| Formula | System | Functional | Remark | Result |
|---|---|---|---|---|
| baddeleyite-type hafnium oxide | H interstitial defect paired with Mg incorporated on the Hf sublattice (H(i)–Mg(Hf)), lowest-energy structure taken separately for each charge | DD-r2SCAN | the pair may not be bound; not checked against measurements | relaxation volume (charge -3, Fermi level at the valence band top) 9.3 Å³; relaxation volume (charge -3, Fermi level at the conduction band bottom) 5.6 Å³; slope of the formation energy with tensile biaxial strain in the (001) plane (charge -3, Fermi level at the valence band top) -146 meV/%; slope of the formation energy with tensile strain under uniaxial stress along [100] (charge -3, Fermi level at the valence band top) -206 meV/% |
| AlCpCl adsorbed on Al-terminated θ-CuAl2(001) | - | rev-vdW-DF2 | this method missed its lab check | formation energy (against Al(s), CH4(g), HCl(g) and H2(g)) 3.65 eV |
| InAs (space group F-43m) doped with Si to 1.1×10²¹ cm⁻³ (6.25% substitution of In) | periodically arranged neutral impurities, cell dimensions from r2SCAN+rVV10 for the undoped crystal, no spin-orbit interaction | LAK on r2SCAN geometries | the same calculation in HSE06 missed its lab check | theoretical change in the band gap (undoped host with as many electrons in jellium) -0.014 eV |
| vacancy of S beside a vacancy of S in the same plane in free-standing monolayer WSSe (Janus 2H) | - | r2SCAN+rVV10 | such values missed their lab check | transition level above valence band (0/-1) 1.62 eV; transition level below conduction band (0/-1) 0.23 eV; transition level relative to the vacuum level (0/-1) -4.04 eV |
| BH3 adsorbed on β-Si3N4(0001) with 6.0 NH2 and 6.0 NH per nm² | coverage 0.67 per nm², intact | RPBE-D3//r2SCAN+rVV10 | not checked against measurements; counts from the monomer, though the vapour can be largely dimers | adsorption energy (negative if bound) -1.72 eV |
| monoclinic (P21/c) Hf0.5Zr0.5O2 where La and Y occupy 6.25% and 6.25% of the cation sites and compensating vacancies occupy 3.12% of the O sites | fully relaxed Hf14Zr14La2Y2O62 supercell, one special quasi-random structure | DFT-PBEsol | not checked against measurements | energy relative to the polar Pca21 phase -18.8 meV per formula unit |
| one absorbed water molecule (undissociated or split into a hydroxyl pair) in amorphous InGaZnO4 prepared at a cooling rate of 3 K/ps | at a site beside a void where it rests at charge 0 as two hydroxyls, with O bonded to Ga at 1.92 Å, Zn at 1.96 Å, and O bonded to Ga at 1.92 Å, Zn at 2.06 Å, In at 2.28 Å | HSE06 (relaxed in HSE06) | a learned potential made the glass; not checked against measurements, and a related check on crystals missed; one site in one model | energy as two hydroxyls less that as the whole molecule -0.87 eV |
| amorphous In-Ga-Zn oxide (In:Ga:Zn = 1:2:1) | O atom (bonded to 2 In and 2 Zn; 3.51 Å from the defect) at an O vacancy (charge 0; the missing O was bonded to 1 In, 1 Ga and 1 Zn; nearest metals Ga at 1.6 Å, Zn at 1.8 Å, In at 2.0 Å, Zn at 3.4 Å and Ga at 3.5 Å) | DFT-r2SCAN | not checked against measurements; a learned potential made the glass; with the core hole its sign may differ | initial-state O 1s binding-energy shift (relative to its element's mean in the defect-free film) 0.08 eV; initial-state O 1s binding-energy shift (relative to the same atom without the defect) 0.02 eV |
| isolated slab with 7 metal-atom layers built from bulk ferroelectric Pca21 ZrO2 in the (001) orientation | bulk polarization along c, pristine surfaces, named by the polarization of the unrelaxed slab | r2SCAN on r2SCAN+rVV10 geometries | not checked against measurements; the film left that phase as it relaxed, and what it became depends on the search | excess energy per surface area (mean of both faces, relative to the crystal) 1.496 J/m²; energy relative to the bulk monoclinic (P21/c) phase 406.1 meV per cation; vacuum level at the polarization's positive face minus that at its negative face 0.04 eV |
| missing O atom with H added, near the boundary of amorphous Al2O3 on amorphous In3GaZn2O8 | 5.2 Å deep in a-Al2O3, measured from interface 1 | DFT-HSE06 | one site in one model; the passivant doesn't stay bonded at the defect | net spin moment (charge state +3) 0.00 μB; length of the H atom's shortest bond, to O (charge state +3) 0.969 Å; intrinsic atomic orbital (IAO) charge of the H atom (charge state +3) 0.40 e |
| 3C-silicon carbide | P incorporated on the C sublattice (P(C)), in the q = +1 charge state | DFT-HSE06 | - | distance from P to Si (the 4 nearest Si) 2.13 Å; stretching force constant between P and Si (the 4 nearest Si) 15.3 eV/Å² |
| gaseous NiS | name: nickel monosulfide | binary-encounter-Bethe (BEB) theory on Hartree-Fock orbitals with an ωB97M-V threshold | not checked against measurements; Hartree-Fock's electronic state may differ from DFT's | peak total electron-impact ionization cross section 6.55 Å²; electron energy at the peak of the ionization cross section 65 eV |
| amorphous In-Ga-Zn-O (In:Ga:Zn = 1:3:2) | O atom (bonded to 1 In and 2 Ga; 2.94 Å from the defect) at interstitial H (charge -1; as H on metal; nearest metals Zn at 1.8 Å, In at 1.9 Å, Ga at 2.7 Å, In at 3.2 Å and Ga at 3.2 Å) | DFT-r2SCAN | not checked against measurements; a learned potential made the glass; usually not the lowest form at this charge; without the cell's charged background, about 0.2 eV higher per unit of positive charge; with the core hole its sign may differ | initial-state O 1s binding-energy shift (relative to its element's mean in the defect-free film) 0.31 eV; initial-state O 1s binding-energy shift (relative to the same atom without the defect) -0.12 eV |
| isolated Ar⁰–Cu⁰ atom pair | energy: CM frame, scattering: classical, potential: repulsive part, state: lowest found | scalar-relativistic r2SCAN | not checked against measurements | momentum-transfer cross section (at 100 eV) 3.14 Å²; momentum-transfer cross section (at 300 eV) 1.85 Å²; momentum-transfer cross section (at 1000 eV) 0.987 Å²; momentum-transfer cross section (at 3000 eV) 0.476 Å² |
| wz-AlN:Zn,Si with 8.33% Zn and 8.33% Si as percentages of all cation sites | (0001) film, -3% biaxial strain, one Al40Zn4Si4N48 SQS, lowest-barrier unconstrained switching path found, 48 f.u. | HSE06 on r2SCAN+rVV10 geometries | not checked against measurements | switching barrier 92.9 meV per formula unit |
| an O vacancy near the interface of amorphous Al2O3 on amorphous InGaZnO4 | 0.7 Å into the amorphous InGaZnO4 from interface 2, total charge +2, reaction: H in the O vacancy + H on a nearby anion → the vacancy + H2 | DFT-HSE06 | one path at one site in one model; may include a change elsewhere in the stack; not checked against measurements | forward barrier 1.19 eV; reverse barrier 0.28 eV; reaction energy (final less initial state) 0.91 eV |
| flake-C13 adsorbed on Mo(110) | flake-C13: three fused rings of six bare carbon atoms, around one that they share | RPBE//rev-vdW-DF2 | the same calculation in rev-vdW-DF2 missed its lab check | formation energy (against CH4(g) and H2(g)) 21.14 eV |
| MoO2Br2_ads + H_ads → MoO2Br_ads + HBr_ads on the Si termination of hexagonal MoSi2(10-11) | - | optB88-vdW//rev-vdW-DF2 | this method puts whole depositions too far uphill | reaction energy (each species adsorbed separately) 1.06 eV |
| AlCpI2 adsorbed on Al/Ir-terminated IrAl(110) | - | rev-vdW-DF2 | some starts fell apart, so it may be short-lived | zero-point energy change on adsorption -0.01 eV; net Bader charge on the adsorbate -0.12 e; work function change on adsorption (one adsorbate per 1.02 nm²) -0.23 eV; highest harmonic wavenumber of the adsorbate 3071 cm-1 |
| gas-phase abstraction Pt(MeCp)(CH3)3 + OH → Pt(cyclo[C(CH2)CHCHCHCH])(CH3)3 + H2O | - | ωB97M-V//ωB97X-D3(BJ) | this method missed its lab check on activation energies | activation enthalpy at 298 K (from separated reactants, doublet path) -2.7 kJ/mol |
| hexafluorobutadiene adsorbed on TiN(111), with a full layer of O in the places of the next N, and H on one O in three | coverage 1.08 per nm², reacted: split into C4HF5 (with H from the surface, unbound) and HF (with H from the surface, unbound), 1 C-F bond opened | r2SCAN+rVV10 | not checked against measurements; an idealized termination; other products may be lower | reactive adsorption energy from the gas (negative if exothermic) -2.59 eV |
| the aqueous oxidation of the Ge-S bond of GeH2(OH)-SGeH3 (a cluster model of GeS2) by H2O2 | 3 further explicit waters, etchant at 1 mol/L, multistep oxidation | LC-ωPBE-D3(BJ)/SMD//B3LYP-D4 | this method missed its lab check | Gibbs energy of the reactant complex relative to the separated reactants (25 °C) 26.4 kJ/mol; Gibbs energy of the first transition state relative to the separated reactants (S-O forms, O-O breaks and 2 H transfers, 25 °C) 192.2 kJ/mol; Gibbs energy of the first intermediate relative to the separated reactants (with the bond whole after the oxidant has split, 25 °C) -69.1 kJ/mol; Gibbs energy of the second transition state relative to the separated reactants (2 H transfers, 25 °C) -71.2 kJ/mol; Gibbs energy of the second intermediate relative to the separated reactants (with the bond whole after the oxidant has split, 25 °C) -107.3 kJ/mol; Gibbs energy of the third intermediate relative to the separated reactants (adduct after the oxidant has split, 25 °C) -96.5 kJ/mol |
| Al(CH3)3I on the Al-terminated (110) surface of Al3Ta | - | r2SCAN+rVV10//rev-vdW-DF2 | the same calculation in rev-vdW-DF2 missed its lab check | formation energy (against Al(s), CH4(g), HI(g) and H2(g)) -0.36 eV |
| the CsCl-type NiAl(110) / 3.4 Cl atoms per nm² / CsCl-type NiAl(110) junction | listed from the bottom up, close-packed rows parallel | DFT-r2SCAN | an idealized interface; a lower structure may exist | mean Bader charge of the interlayer's Cl atoms -0.82 e; shortest Cl-Al distance 2.27 Å; shortest Cl-Ni distance 2.24 Å |